Within a calculation of effective masses (r2SCAN on HSE06's structure, without spin-orbit coupling), KNbSe2 in P6_3/mmc, no. 194 is found to have an average effective mass of holes of 0.61 m₀, a m*_DOS,e of 3.43 m₀, a minimum directional electron effective mass of 0.54 m₀, a heaviest principal electron mass of 1.19 m₀, an energy separation to the next conduction band at the CBM of 0.59 eV and a DOS effective mass md* for holes of 0.63 m₀.

SrCdHfSnO6 in R3, no. 146 was studied in a calculation of effective masses (r2SCAN on HSE06's structure, without spin-orbit coupling), where its average effective mass of holes equals 4.02 m₀, its m*_DOS,e equals 0.35 m₀, its minimum directional electron effective mass equals 0.34 m₀, its heaviest principal electron mass equals 0.39 m₀, its energy separation to the next conduction band at the CBM equals 2.91 eV and its DOS effective mass md* for holes equals 6.65 m₀.